Computed values

We ran DFT (PBE) on monoclinic ordered Cd0.25Hg0.25Zn0.5S in Cm, no. 8 ((100) biaxial strain, ε = -3%) and found that its m_h* (harmonic average over directions) is 0.301 m_e.
When tetragonal CsRbFCl in P4mm, no. 99 is calculated with vdW-DF-cx (remark: doubtful), the m_h* (harmonic average over directions) is 3.402 m_e.
When monoclinic ordered W0.25Mo0.75S0.5Se1.5 in Cm, no. 8 ((100) biaxial strain, ε = -3%) is calculated with r²SCAN+D3(BJ), the m_h* (harmonic average over directions) is 1.221 m_e, the strain energy is 29.03 meV/atom and the average in-plane stress (tensile positive) is -8.155 GPa.
We ran PBE+D3(BJ) on rhombohedral Zn3InGaO6 in R3m, no. 160 (-3% [0001] uniaxial strain) and found that its m_h* (harmonic average over directions) is 0.955 m_e.
We ran WC on rhombohedral KCu3O2 in R-3m, no. 166 and found that its m_h* (harmonic average over directions) is 3.572 m_e.
When trigonal Lu2Ge2O5 in P-3m1, no. 164 is calculated with rVV10 (remark: doubtful), the m_h* (harmonic average over directions) is 2.008 m_e.
We ran r2SCAN meta-GGA on InGaSTe in Pm and found that its m_h* (harmonic average over directions) is 1.426 m_e.
When rhombohedral CaPbPt3O8 in R3m, no. 160 is calculated with DFT-LDA (remark: doubtful: the gap is so narrow that the bands may be inverted), the m_h* (harmonic average over directions) is 1.369 m_e.
When tetragonal CaAl2ZrO6 in P4/mmm, no. 123 (fixed SrAl2ZrO6 cell) is calculated with DFT (PBE), the m_h* (harmonic average over directions) is 0.789 m_e.
When trigonal Mg3Zn2CdS3Se3 in P31m, no. 157 (+2.4% [0001] uniaxial strain) is calculated with DFT (PBEsol), the m_h* (harmonic average over directions) is 0.335 m_e, the strain energy is 2.858 meV/atom and the tension-positive uniaxial stress is 1.679 GPa.
We ran DFT (PBE) on beta-quartz GeO2 (pressurized to 4 GPa) (remark: doubtful) and found that its m_h* (harmonic average over directions) is 3.493 m_e.
When tetragonal ordered KTa0.5Nb0.5O3 in P4mm, no. 99 is calculated with DFT (PBEsol) (remark: doubtful), the m_h* (harmonic average over directions) is 1.457 m_e.
We ran rev-vdW-DF2 on a two-dimensional structure of ordered W0.5Mo0.5O3 and found that its m_h* (harmonic average over directions) is 1.144 m_e.
We ran r2SCAN meta-GGA on tetragonal ordered PbHf0.5Zr0.5O3 in P4/mmm, no. 123 (remark: doubtful) and found that its m_h* (harmonic average over directions) is 1.587 m_e.
When tetragonal ordered Ga0.2Al0.8As in I-4, no. 82 (fixed GaAl4P5 cell) is calculated with DFT (PBE), the m_h* (harmonic average over directions) is 0.246 m_e.
When KCaHfNbO6 in F-43m is calculated with DFT (PBEsol) (remark: doubtful), the m_h* (harmonic average over directions) is 1.395 m_e.
We ran rev-vdW-DF2 on Al3B5N8 in Amm2 (at 6 GPa) and found that its m_h* (harmonic average over directions) is 1.034 m_e.
We ran DFT (PBE) on 6H-ZnSe in P6_3mc, no. 186 and found that its m_h* (harmonic average over directions) is 0.231 m_e. Measurements on ZnSe (phase not stated) find a hole mass of 0.6 m_e (300 K, zincblende and wurtzite not distinguished).
We ran DFT-LDA on GaB3N3As in Cm (remark: doubtful: the gap is so narrow that the bands may be inverted) and found that its m_h* (harmonic average over directions) is 0.383 m_e.
We ran r2SCAN meta-GGA on orthorhombic Na2LiS3 in Amm2, no. 38 ((001) biaxial strain, ε = +1%) and found that its m_h* (harmonic average over directions) is 0.887 m_e.
When rhombohedral Sc5Al2N7 in R-3m, no. 166 (+1% [0001] uniaxial strain) is calculated with DFT (PBE), the m_h* (harmonic average over directions) is 0.418 m_e, the strain energy is 1.353 meV/atom and the tension-positive uniaxial stress is 4.276 GPa.
When Li6MgF8 in Fm-3m (-1% biaxial strain in the (110) plane) is calculated with PBEsol+D3 (remark: doubtful), the m_h* (harmonic average over directions) is 2.774 m_e.
When tetragonal Sc2S2Se in I-4m2, no. 119 is calculated with DFT (PBE), the m_h* (harmonic average over directions) is 1.253 m_e.
When monoclinic ordered CuAlSe1.5Te0.5 in C2, no. 5 (+0.8% [100] uniaxial strain) is calculated with DFT (PBEsol), the m_h* (harmonic average over directions) is 0.301 m_e.